monoclinic zirconium dioxide, Cl dopant on an O site complexed with a native O interstitial, charge +1, on the O site with 3 Zr at 2.05 to 2.16 Å, atom: O with 1 O at 1.49 Å and 2 Zr at 2.14 to 2.26 Å, part of the defect by PBEsol ΔSCF on r2SCAN geometries (remark: such values missed their lab check) => O 1s core-level shift with respect to the site-averaged pristine bulk value 2.01 eV
amorphous In-Ga-O with In:Ga = 3:1, O atom (of a hydroxyl; neighbours In at 2.08 Å (which has 5 O), In at 2.19 Å (6 O); H at 0.970 Å; 0.97 Å from the defect) at interstitial H (charge +1; as a hydroxyl; nearest metals In at 2.6 Å, In at 2.6 Å, Ga at 2.8 Å, In at 2.8 Å and In at 3.2 Å) by HSE06 ΔSCF on r2SCAN geometries (remark: a learned potential made the glass; includes a lasting rearrangement of the glass; without the cell's charged background, about 0.2 eV higher per unit of positive charge) => EB(O 1s) − ⟨EB(O 1s, defect-free film)⟩ 1.65 eV